DFT results

Calculations on Th substituting for Ir at the Σ5 (310)[001] symmetric tilt grain boundary in fcc Ir (one Th atom per 0.23 nm² of boundary, pulled along its normal at 0 K with the lateral lattice held, 44-site bicrystal 3.9 Å across at its narrowest with boundaries 14 Å apart, strain counted from the clean bicrystal's length) with DFT-r2SCAN yield a length of the most elongated Ir–Ir bond at 0% strain of 2.65 Å and a largest void radius at 0% strain (measured to the nearest nucleus) of 2.2 Å.